First-principles data

The band of the Hf-O stretch of O bonded to Hf and Si (mixed with the Hf-O stretch of OH bonded to Hf; one mode per cell) at the reacting site after the step Hf-O-H* + SiH(NMe2)3 → Hf-O-SiH(NMe2)2* + HNMe2 (earlier: HfCl4 binds at O-H and loses Cl as HCl, then H2O replaces the grafted group's Cl with OH, releasing HCl (three times)) on alpha-cristobalite SiO2 (101) surface carrying 4.9 × 10¹⁴ single silanols/cm² (simulation cell of 1.6 nm²) was studied in DFT-PBEsol (remark: the product may have lower forms), where its average length of the stretching bonds equals 2.067 Å.

aqueous-phase scission of the silicon–oxygen bond in Si(OSiH3)F2-OSiH3 (a molecular model for SiO2) by the F⁻ ion (A-type (associative) path, +1 explicit H2O, 1 M etchant) was studied in r²SCAN-D4/SMD//B3LYP-D4 (remark: this method missed its lab check; with so few waters the barrier may be far off), where its maximum Gibbs energy rise from the reactants or any minimum to a later transition state at 25 °C equals 77.7 kJ/mol and its log10 of the per-bond transition state theory rate in s⁻¹ at 25 °C in 1 M etchant equals -0.8.

Within HSE06 on r²SCAN geometries, P-site C impurity at the Lomer edge dislocation with Ga core in GaP (gallium phosphide) [F-43m] (Burgers vector 1/2⟨110⟩, line along ⟨110⟩, glide plane (001), core structure: 5/7 ring, one defect per 15.4 Å of line) (remark: not checked against measurements; the crystal between the cell's cores is strongly sheared) is found to have a most stable charge state at the dislocation core with the Fermi level at mid-gap of -1 e and a stable q (bulk site, EF − EV = Eg/2) of -1 e.

the reactant complex of the gas-phase protolysis SnClF + HF → SnF2 + HCl (singlet) was studied in PW6B95-D3(BJ)//ωB97X-D3(BJ) (remark: not checked against measurements), where its H − H(separated reactants) at 298 K equals -34.0 kJ/mol.

Within rev-vdW-DF2, CH2CN on Al/Co-terminated CoAl(110) at an initial Al adatom coverage of 14.3 × 10¹⁴ cm⁻² (A = 0.91 nm²) (remark: this method missed its lab check on clean surfaces) is found to have a formation energy E_f with respect to gaseous CH4, NH3 and H2 of 2.14 eV and a change in adsorption energy relative to the clean surface (positive = weaker binding) of -0.23 eV.

Within DFT-HSE06, a pair made of strontium incorporated on the lanthanum sublattice and hafnium incorporated on the lanthanum sublattice in A-type lanthanum oxide (most stable configuration of each charge state) (remark: the supercell may bias an open shell's anisotropy; unreliable, as a carrier is only weakly bound; not checked against measurements) is found to have a linear strain dependence of the formation energy under in-plane biaxial tension on (001), defect charge -1, Fermi level pinned at the valence band edge of 43 meV/%, a dE_f/dε for uniaxial stress ∥ [100] (ε > 0 in tension, q = -1, EF = E_VBM, min. over orientations) of 6 meV/% and a maximum strain derivative of the defect formation energy over orientations, uniaxial tension along [100], charge state -1, Fermi level at the VBM of 9 meV/%.

gaseous Mo(CO)4(CNMe) (name: tetracarbonyl(methyl isocyanide)molybdenum) was studied in binary-encounter-Bethe (BEB) theory on G0W0 levels//ωB97X-D3(BJ) (remark: not checked against measurements), where its rate coefficient for ionization by electron impact (Maxwell–Boltzmann distribution, k_BT_e = 2 eV) equals 1.6e-15 m³/s, its rate coefficient for ionization by electron impact (Maxwell–Boltzmann distribution, k_BT_e = 3 eV) equals 8.4e-15 m³/s, its rate coefficient for ionization by electron impact (Maxwell–Boltzmann distribution, k_BT_e = 5 eV) equals 4.1e-14 m³/s and its rate coefficient for ionization by electron impact (Maxwell–Boltzmann distribution, k_BT_e = 10 eV) equals 1.8e-13 m³/s.

Within RPBE + transition-state theory with a kT/h prefactor, the •Si≡C3 defect near the SiO2/4H-SiC(1-100) interface (0.2 Å into the 4H-SiC from interface 1, total charge 0, reaction: Si• + HF → Si-F + H) (remark: one path at one site in one model; the released atom ends up bonded, not free; a higher saddle may be missing; the products have a lower arrangement; not checked against measurements) is found to have a base-10 logarithm of the reverse rate constant (s⁻¹) including zero-point energy at 125 °C of 3.6 and a base-10 logarithm of the reverse rate constant (s⁻¹) including zero-point energy at 400 °C of 7.6.